Q: What does GGA-PBEsol give for cerium substituting for lanthanum in infinite-layer LaNiO₂ (1-in-8 replacement)?
A: The lattice constant a is 3.879 Å, the lattice constant c is 3.336 Å, the mean distance from the doped site to its 8 nearest neighbours is 2.505 Å and the change in volume per atom is -0.762 %.

Task: estimate the r²SCAN result for zinc substituting for gold (site 2 of 2) in Sc₅ZrAu₄ (#123) (1-in-16 replacement).
Answer: density of states within about 0.4 eV of the Fermi level 0.832 states/eV per atom

Task: estimate the HSE result for Sn2Se3 (Pnma).
Answer: calculated smallest direct gap 1.048 eV

Q: What does r²SCAN+rVV10 give for Mn2SSe2 (R-3m)?
A: The lowest optical phonon at the zone centre (negative if imaginary) is 64.30 cm⁻¹.

Task: estimate the GGA-PBEsol result for a neutral palladium vacancy (site 2 of 3) in Ba₂ScPd₄Sb₃ (#115) (30-atom supercell).
Answer: density of states within about 0.4 eV of the Fermi level 0.561 states/eV per atom

Task: estimate the GGA-PBEsol result for the DyMoB₄ (010) surface (#55) (5.8 Å thick film).
Answer: surface energy 2.87 J/m2

Q: What does HISS give for Na7Ag5Sb4O16 (P2)?
A: The mean electron mass is 0.43 m_e.

Task: estimate the GGA-PBEsol result for lutetium substituting for titanium in C54 TiSi₂ (1-in-12 replacement).
Answer: substitution energy 1.46 eV

Task: estimate the HSE result for the (0001) surface of CaHfO3 (R-3) (10.1 Å film).
Answer: calculated band gap 4.46 eV

Task: estimate the DFT-LDA result for the PbSe (101̄0) surface (#194) (3.6 Å thick film).
Answer: work function 4.73 eV

Q: What does AM05 give for the PbFCl-type BaFI (100) surface (6.9 Å thick film)?
A: The electron affinity is 0.74 eV.

Q: What does GGA-PBEsol give for gold substituting for rhodium in ScMnRh₂ (#225) (1-in-16 replacement)?
A: The density of states within about 0.4 eV of the Fermi level is 0.459 states/eV per atom, the spin polarisation near the Fermi level is 36.18 % and the largest spin moment on one atom is 3.770 μB.